short-circuited RuO2(100)/Hf0.5Zr0.5O2(001)/RuO2(100) capacitor with a polar Pca2_1 film and O-terminated electrodes, 8 cation planes thick, ordered alloy, rutile RuO2 strained to fit the film, abrupt single-domain model, polarization counted from cubic fluorite, polarized from bottom to top, with one O moved from the film's outermost layer into the electrode at the bottom interface, one per 79 Å², neutral cell / r²SCAN+rVV10 (remark: not checked against measurements; the film became distorted at an interface) / distance of the closest ruthenium atom from the vacancy site in the optimised geometry: 2.15 Å / distance of the closest oxygen atom from the vacancy site in the optimised geometry: 2.05 Å / distance of the closest hafnium atom from the vacancy site in the optimised geometry: 2.16 Å / distance from the moved O to the nearest Ru (after relaxation): 1.88 Å / distance from the moved O to the nearest O (after relaxation): 2.12 Å